First-principles data

| crystal | symmetry | functional | CBM effective mass [m_e] |
|---|---|---|---|
| Al7FO16Sr6 | #122 | r2SCAN meta-GGA | 0.55 |
| GeNp3S8Tl3 | #166 | r2SCAN+rVV10 | 4.10 |